First-principles data

## FeZnAgF6 in #163
r2SCAN+U results
gap slope with pressure: -90.9 meV/GPa
calculated gap slope with log volume: 4.14 eV
log moment slope with log volume: 0.02
hydrostatic bulk modulus: 45.5 GPa

## double perovskite Gd<sub>2</sub>ZnTiO<sub>6</sub>
r²SCAN results
gap slope with pressure: -4.1 meV/GPa
calculated gap slope with log volume: 0.75 eV
calculated least direct gap slope with log volume: 0.75 eV
log moment slope with log volume: 0.02
hydrostatic bulk modulus: 183 GPa

## BaCaZnBi<sub>2</sub> in Cmc2<sub>1</sub>, no. 36
r2SCAN+rVV10 results
gap slope with pressure: -60.2 meV/GPa
calculated gap slope with log volume: 2.16 eV
hydrostatic bulk modulus: 35.9 GPa

## Cr(BF<sub>4</sub>)<sub>2</sub> in C2/m, no. 12
r2SCAN+U+rVV10 results
gap slope with pressure: -11.2 meV/GPa
calculated gap slope with log volume: 0.18 eV
calculated least direct gap slope with log volume: 0.18 eV
log moment slope with log volume: 0.01
hydrostatic bulk modulus: 16.0 GPa